{"formula": "LiScN2I2", "sg": "P21/c", "xc": "DFT (PBEsol)", "formation energy [eV per atom]": -0.9}
{"formula": "HfNbO4", "sg": "R-3m", "xc": "DFT (PBEsol)", "density [g/cm³]": 8.988, "mean distance to the nearest neighbour [Å]": 2.153, "lattice constant a [Å]": 3.514, "lattice constant c [Å]": 17.38, "mean distance from the Nb site to its 8 nearest neighbours [Å]": 2.150}
{"formula": "PdNiZn2", "sg": "Pmmm", "case": "under +3.6% shear between [100] and [001]", "xc": "PET-OMat-S (machine-learned potential)", "lowest optical phonon at the zone centre (negative if imaginary) [cm⁻¹]": 124.8}
{"formula": "PZT 50/50", "sg": "P4mm", "xc": "revTPSS", "remark": "doubtful: it includes the strain energy of another functional's geometry", "formation energy [eV per atom]": -2.4}
{"formula": "WMo", "sg": "Cmmm", "case": "(001) biaxial strain, ε = -3.6%", "xc": "EAM (force field)", "lowest optical phonon at the zone centre (negative if imaginary) [cm⁻¹]": 137.5}
{"formula": "In2GaAlP4", "sg": "Cm", "xc": "DFT (r2SCAN)", "volume [Å³ per atom]": 23}
{"formula": "HgZnPI", "sg": "Pmm2", "case": "under biaxial strain of +2% in the (001) plane, other dimensions fixed", "xc": "mBJ", "mean electron effective mass [electron masses]": 0.24}
{"formula": "MoNbS4", "sg": "P-6m2", "case": "+1.2% biaxial strain in the (0001) plane", "xc": "GFN1-xTB (tight binding)", "remark": "without LO-TO splitting", "highest zone-center phonon frequency [cm⁻¹]": 392}